Calculated properties

According to r2SCAN meta-GGA, Al7 Si1 Sr2 (#115) has a real part ε_1 of the complex permittivity for 633 nm light of 3.6 and an ε″(633 nm) of 31.

According to r2SCAN meta-GGA, O6 Sn1 Sr1 W1 (#163) has a VB1–VB2 splitting of 0.00 eV.